First-principles data

With PBEsol, we obtain for Mo3VC2 [Pc] (-2% equibiaxial strain in (001)) a cell volume per atom of 11.6 A^3/atom.